First-principles data

| Compound | Symmetry | System | Method | Remark | Result |
|---|---|---|---|---|---|
| KCuZrSe3(010) surface | No. 63 | against: TiO2 | band alignment (HSE06, as a correction to r2SCAN+rVV10) | - | barrier for electrons from rutile TiO2 by HSE06 at the most stable face 3.48 eV; barrier for holes from rutile TiO2 by HSE06 -5.87 eV; limiting barrier from rutile TiO2 by HSE06 -5.87 eV |
| rhombohedral perovskite CsGeBr3(11-20) surface | - | against: TiO2 | band alignment (HSE06, as a correction to r2SCAN+rVV10) | about 0.3 eV more on a face of like energy | barrier for electrons from rutile TiO2 by HSE06 at the most stable face 1.28 eV |
| ZnInGa2As3Te(110) surface | No. 36 | against: TiO2 | band alignment (HSE06, as a correction to r2SCAN+rVV10) | - | barrier for electrons from rutile TiO2 by HSE06 at the most stable face 0.98 eV; barrier for holes from rutile TiO2 by HSE06 -3.19 eV; limiting barrier from rutile TiO2 by HSE06 -3.19 eV |
| WMoS4 | Pmma | (100) surface, against: TiO2 | band alignment (HSE06, as a correction to r2SCAN+rVV10) | - | barrier for electrons from rutile TiO2 by HSE06 at the most stable face 0.74 eV; barrier for holes from rutile TiO2 by HSE06 -2.71 eV; limiting barrier from rutile TiO2 by HSE06 -2.71 eV |
| MoTe2 | P63/mmc | (0001) surface, against: TiO2 | band alignment (HSE06, as a correction to r2SCAN+rVV10) | - | barrier for electrons from rutile TiO2 by HSE06 at the most stable face 1.12 eV; barrier for holes from rutile TiO2 by HSE06 -3.40 eV; limiting barrier from rutile TiO2 by HSE06 -3.40 eV |